DFT results

compound & space group & system & experimental value & functional & electron work function [eV] \\
\hline
SrPd2Cu3 & P6/mmm, No. 191 & (0001)-oriented surface, outermost layer 3 Cu, subsurface SrPd2 & - & r2SCAN & 4.5 \\
Ru2TiGe & Fm-3m, No. 225 & (111)-oriented surface, outermost layer half a layer of Ru, subsurface Ti & - & r2SCAN & 3.9 \\
C49 ZrSi2 & - & (010)-oriented surface, outermost layer Si, subsurface Zr & ZrSi2 (Cmcm): work function 3.8 eV (298 K) & r2SCAN & 4.2 \\
CeYb3S6 & P21/m, No. 11 & (001)-oriented surface, outermost layer S, subsurface Yb & - & r2SCAN+rVV10 & 5.7 \\
MoAl5 & P6322, No. 182 & (10-10)-oriented surface, outermost layer 4 Al, subsurface MoAl3 & - & r2SCAN & 3.9 \\
ZnPtSbO6 & P-31c, No. 163 & (10-13)-oriented surface, outermost layer half a layer of O, subsurface Zn, O, PtO, half a layer of O and SbO & - & r2SCAN & 6.9 \\
Fe5Al2Si & I4/mmm, No. 139 & (101)-oriented surface, outermost layer Al, subsurface Fe and Fe & - & r2SCAN & 4.7 \\
Ba2Pd4AgSb3 & P-4m2, No. 115 & (001)-oriented surface, outermost layer Ba, subsurface Sb & - & r2SCAN & 1.7 \\